First-principles data

crystal  space group  theory  remark  mixing energy relative to CsNa5Bi2 and CsLi5Bi2 in the P3m1 structure [meV atom⁻¹]
trigonal CsNa4LiBi2  P3m1  PBEsol+SOC  doubtful: it includes the strain energy of another functional's geometry  26.51
trigonal CsNaLi4Bi2  P3m1  hybrid DFT (HSE06)  doubtful: the cell and its end members may not have kept one structure  -4.277